Crystal; Space group; System; Functional; Remark; max. atomic spin moment ms [μB]
CaCrO3; Pnma; (001) surface, 10.5 Å film; HSE06; not the ground state; 1.839
cesium chromium selenide (CsCr₅Se₈); C2/m, no. 12; -; optPBE-vdW; -; 2.994
iron aluminum oxide (FeAlO₄); I4₁md, no. 109; -; PBEsol; not the ground state; 2.002
chromium manganese zinc fluoride (Cr₂MnZnF₈); C2/m, no. 12; (100)-oriented surface, 10.2 Å film; vdW-DF2; not the ground state; 4.541
calcium iron nitride (Ca₃FeN₃); Cmcm, no. 63; -; HSE06; -; 2.384
barium iron selenide (BaFe₂Se₄); I4/m, no. 87; (100)-oriented surface, 7.7 Å film; HSE06; -; 3.027
vanadium gallium oxide (V₃GaO₈); P1, no. 1; Se(O) (site 6 of 8), 1 in 24; r2SCAN; doubtful: the cells may differ in a second way, such as a distortion that only some of them made, so their differences needn't come from the stated change; 1.048
cubic K₃Bi; Fm3̄m, no. 225; neutral Cuᵢ, 32-atom cell; HSEsol; -; 0.033
uranium manganese oxide (UMnO₄); Imma, no. 74; -; AM05+U; -; 4.464
potassium chromium oxide (KCr₃O₈); P1̄, no. 2; -; optB88-vdW; -; 2.492
Co₂Ge₃O₈; C2/m, no. 12; -; r2SCAN; -; 2.591
yttrium scandium nitride (Y₃Sc₅N₈); Pm, no. 6; neutral V(Sc) (site 1 of 5), 32-atom cell; PBEsol; -; 0.212